| Formula | Symmetry | Case | Method | Remark | Result |
|---|---|---|---|---|---|
| gas-phase reaction Mo((CH3)3CN)2Cl2 → Mo(CH3C(CH3)N)((CH3)3CN)Cl2 + CH3 | - | - | a collision-limit estimate on PBE0-D3(BJ) with Lindemann falloff | not checked against measurements | log10 of an upper bound on the rate constant in s⁻¹ at 300 °C, in 100 Pa of N2 -2.3 |
| Mg-doped wurtzite ZnO with Mg on 50% of cation sites | - | cell and ions relaxed to zero stress, single Zn24Mg24O48 SQS cell | PBEsol | not checked against measurements | v_L along c at constant D 6.91 km/s |
| the gas-phase reaction AlCl2(OH) → AlCl2 + OH | - | - | a collision-limit estimate on PBE0-D3(BJ) | not checked against measurements | log10 of an upper bound on the high-pressure rate constant in s⁻¹ at 200 °C -37.9; log10 of an upper bound on the high-pressure rate constant in s⁻¹ at 300 °C -28.2; log10 of an upper bound on the high-pressure rate constant in s⁻¹ at 400 °C -21.4 |
| bare wurtzite ZnO(10-10) | - | reaction Zn(hfac)2* + 2 H* (on O) → Zn vacancy holding 2 H + Zn(hfac)2(g) at a top Zn atom (originally bonded to 3 O), 1.34 nm² cell | HSE06-D3(BJ)//r2SCAN+rVV10 | not checked against measurements; a state may be metastable; a structure isn't fully relaxed; crowded by its periodic images | energy required for desorption of the etch product 3.10 eV |
| gaseous TiCl4(PH3) | - | name: tetrachloro(phosphine)titanium | binary-encounter-Bethe (BEB) theory on Hartree-Fock orbitals with an ωB97M-V threshold | not checked against measurements; Hartree-Fock's electronic state may differ from DFT's | 12 eV total electron ionisation (EI) cross-section 0.279 Å²; 15 eV total electron ionisation (EI) cross-section 2.02 Å²; 20 eV total electron ionisation (EI) cross-section 6.91 Å²; 30 eV total electron ionisation (EI) cross-section 13.3 Å²; 50 eV total electron ionisation (EI) cross-section 18.4 Å²; 70 eV total electron ionisation (EI) cross-section 19.3 Å² |
| ScGe2 | Cmcm | - | TASK | not checked against measurements | spin-summed Fermi surface area 23.7 Å⁻²; Fermi velocity averaged over the Fermi surface 8.87 ×10⁵ m/s; density of states at the Fermi level 0.343 states/(eV atom) |
| h-BN-like Al0.67Sc0.33N with 16.7% Ga substitution on the cation sublattice, layers constrained to be planar | - | on a wurtzite-phase (0001) template at -3% epitaxial strain, single quasirandom Al24Sc16Ga8N48 supercell | HSE06 on r2SCAN+rVV10 geometries | this method missed its lab check | computed energy band gap (counting any defect levels) 3.14 eV |
| a-SiO2 (4.1 OH/nm²) | - | N atom (in a molecule with no bond to the surface; bonded to C and N; accepting an H bond from O) of intact adsorbed 1,2,4-triazole, adsorption density 0.69 nm⁻² | PBEsol ΔSCF on r2SCAN+rVV10 geometries | its lab check passed, but had no case like this; one small patch, and a learned potential made the glass; the surface is metastable, as it has a lower form | N 1s binding energy (referenced to the vacuum level of the adsorbate-free surface, calibrated to one measured line) 406.07 eV |
| a-HfO2 (6.7 OH/nm²) | - | (cyclopentadienyl)tris(dimethylamido)hafnium adsorbed on a full inhibitor layer of pivalic acid (bound by tBuCOOH + OH* → C5H9O2* + H2O; 3.3 per nm²), less one molecule per cell,, in-plane cell area 1.19 nm² | transition-state theory on r2SCAN+rVV10 | not checked against measurements; one patch of a glass that a learned potential made; with estimated vibrations | Arrhenius activation energy of molecular desorption at 250 °C 0.97 eV; log10 of the desorption prefactor of the molecularly adsorbed species in s⁻¹ at 250 °C 19.1; log10 of the rate constant for non-dissociative desorption in s⁻¹ at 150 °C 7.6; log10 of the rate constant for non-dissociative desorption in s⁻¹ at 250 °C 9.8; log10 of the rate constant for non-dissociative desorption in s⁻¹ at 350 °C 11.3 |
| Si2H6 on F/Ir(111) at an F precoverage of 11.6 atoms/nm² | - | slab cell with a surface area of 1.03 nm² | r2SCAN+rVV10//rev-vdW-DF2 | the same calculation in rev-vdW-DF2 missed its lab check on clean surfaces; a pose with a barely broken bond is lower; an adsorbate has partly split; an adsorbed state may be short-lived; it may split as it lands | adsorbate binding energy (negative = attractive) -4.22 eV |
| rutile-structured TiO2 with Al-for-Ti and F-for-O substitutions (1 and 1, respectively, per 8-f.u. supercell) | - | coherent epitaxial (101) film on RuO2, most stable of the arrangements tested, P1 structure, in the ideal rutile frame | LDA | not checked against measurements; for one orientation of the dopants | a-axis lattice constant 4.567 Å; b-axis length 4.430 Å; lattice constant c 2.925 Å; volume per f.u. 29.58 Å3; maximum lattice angle deviation from 90° 0.7 ° |
| zircon-type ZrSiO4 | - | P_Si | r2SCAN with HSE06 band edges + a polaron self-interaction correction | a charge may not be stable; this method missed its lab check on levels | no-phonon line energy for hole trapping by the defect in charge state 0 5.47 eV; relaxation energy E_rel (hole capture, initial charge 0) 0.76 eV; mean phonon energy E_ph for capture of a hole by the 0 charge state 94 meV; lower bound on the Huang–Rhys factor S for hole capture in charge state 0 8.0; classical hole capture barrier (q = 0) 7.30 eV; PL FWHM (300 K, hole capture, initial charge 0) 0.65 eV |
| stack of amorphous HfO2 between TiN(001) electrodes with 5.2 extra O atoms/nm² | - | interface index 1 | PBEsol | one small model of the interface; the same calculation in HSE06 failed its lab check on electron barriers | valence band offset between the electrode Fermi level and the oxide VBM 1.80 eV |
| hydroxylated (-111) surface of monoclinic ZrO2 with 4.5 bridging OH groups per nm² | - | B atom (in B2H6; bonded to 4 H, and to Zr of the surface) of reacted B2H6 (rearranged), adsorption density 0.75 nm⁻² | r2SCAN on r2SCAN+rVV10 geometries | other products may be lower | ground-state q_Bader(B) 1.75 e; B Bader charge (core-hole state, incl. hole charge) -0.07 e; Bader electrons gained by the adsorbate upon core-hole creation (overestimates the charge transfer) 0.20 |
| surface reaction Ta(NH3)Cl4(ads) → Ta(HCl)(NH2)Cl3(ads) on N-terminated ε-TaN(10-11) | - | - | optB88-vdW//rev-vdW-DF2 | this method puts whole depositions too far uphill | reaction energy E_rxn, non-interacting separate adsorbates 0.96 eV |
| NH2 on Cl/Mo(110) at an Cl precoverage of 8.9 atoms/nm² | - | slab cell with a surface area of 1.12 nm² | rev-vdW-DF2 | - | net Bader charge of the adsorbate -0.41 e; change in work function due to adsorption 0.26 eV; wavenumber of the stiffest harmonic adsorbate mode 3338 1/cm |